Calculated properties

Compound	Space group	Case	Functional	Result	experiment
ScTlSe$_{2}$O$_{8}$	No. 164	-	r2SCAN	calculated direct gap E$_{g}$,dir 4.414 eV	-
MgCu$_{2}$SiSe$_{4}$	No. 31	(010)-plane biaxial strain: +3%	mBJ	calculated direct gap E$_{g}$,dir 1.473 eV	-
SiClF3	Cmc21	at 3 GPa	PBEsol+D3(BJ)	calculated direct gap E$_{g}$,dir 6.341 eV	-
MgZnGeO4	Cm	-	AM05	calculated direct gap E$_{g}$,dir 2.088 eV	-
C$_{5}$H$_{10}$N$_{2}$O$_{7}$P$_{2}$	No. 2	P = 6 GPa	TASK	calculated direct gap E$_{g}$,dir 5.659 eV	-
PbSrSc4O8	P-31m	-	DSH	calculated direct gap E$_{g}$,dir 5.559 eV	-
InAlS2	C2/c	on the lattice of InAlSe2	HSE06	calculated direct gap E$_{g}$,dir 1.417 eV	-
β-acetonitrile (C2H3N)	Cmc21	at 2 GPa	TASK	calculated direct gap E$_{g}$,dir 7.684 eV	-
Sc2In3YN6	P3m1	-	r2SCAN	calculated direct gap E$_{g}$,dir 1.962 eV	-
zinc-blende ZnPo	-	-	HSE06	calculated direct gap E$_{g}$,dir 0.413 eV; G$_{H}$ 19.28 GPa; isotropic Young's modulus in the Voigt–Reuss–Hill (VRH) scheme 49.93 GPa; elastic stiffness coefficient c$_{11}$ 57.43 GPa; elastic stiffness coefficient c$_{12}$ 32.11 GPa; elastic stiffness coefficient c$_{44}$ 25.56 GPa	-
Sn$_{3}$O$_{4}$	No. 14	-	HSE06	calculated direct gap E$_{g}$,dir 2.777 eV	-
In2Ga3P5	Imm2	-	PBEsol	calculated direct gap E$_{g}$,dir 1.054 eV	Ga0.6In0.4P (alloy, F-43m): optical gap 1.85 eV (continuous film 3-3.5 nm thick on GaP(111), ion-implanted and annealed, light absorption edge extrapolation)